Computed values

crystal  space group  system  functional  remark  result
FeCo3Pt2Ni2  No. 115  at 4 GPa  HISS  -  theoretical bandgap energy 0.0 eV
ZnNi2Br6  No. 162  on the lattice of CdNi2Br6  G0W0+BSE  -  binding energy E_b of the lowest-energy direct exciton 3.188 eV; lowest bright exciton energy 4.763 eV
NaAuS  No. 194  -  PET-MAD-S 1.6 (machine-learned potential)  -  E_f -0.6 eV/atom
MoNi2  P6/mmm  -  MACE-MPA-0 (machine-learned potential)  without LO-TO splitting  top zone-centre optical mode 288 cm-1